According to r2SCAN meta-GGA, La₂YO₂ (I4/mmm, no. 139) has a formation energy of -2.26 eV per atom.